Computed values

Ag2SnSTeSe (Cc) | r2SCAN meta-GGA | heat of formation -0.25 eV atom⁻¹
Nb3Mo4 (R-3m) | DFT-LDA (remark: doubtful: it includes the strain energy of another functional's geometry) | heat of formation -0.10 eV atom⁻¹
KLi2Bi (Pmmn) | r2SCAN meta-GGA | heat of formation -0.61 eV atom⁻¹
Heusler ZrCu2In | r2SCAN meta-GGA | heat of formation -0.28 eV atom⁻¹
La6AsPSe4 (C2/m) | r²SCAN+D4 (remark: doubtful: it includes the strain energy of another functional's geometry) | heat of formation -2.17 eV atom⁻¹
TlNbO4 (P2/c) | r2SCAN meta-GGA | heat of formation -2.04 eV atom⁻¹
WTaGeSi3 (Amm2) | r2SCAN meta-GGA | heat of formation -0.24 eV atom⁻¹
RbMg4PAs2 (P4/mmm) | PET-MAD-S 1.6+D3(BJ) (machine-learned potential) | heat of formation -0.83 eV atom⁻¹
ordered RbSe0.75S0.25 (P3m1) | MS2 | heat of formation -1.03 eV atom⁻¹
PtAu3 (P-6m2) | r2SCAN meta-GGA | heat of formation 0.02 eV atom⁻¹
LaRu2P2 (I4/mmm) | BEEF-vdW | heat of formation -1.03 eV atom⁻¹
CsRbS (P42/mmc) | AM05 | heat of formation -1.18 eV atom⁻¹
CdMg2SeTe2 (C222) | HSE06 hybrid DFT | heat of formation -0.88 eV atom⁻¹
CaCd3O4 (Cmmm) | DFT (PBEsol) | heat of formation -1.59 eV atom⁻¹
Pb5HgSe6 (C2/m) | DFT (PBEsol) | heat of formation -0.45 eV atom⁻¹
TaMo2W3 (P4/mmm) | HSE06 hybrid DFT | heat of formation -0.08 eV atom⁻¹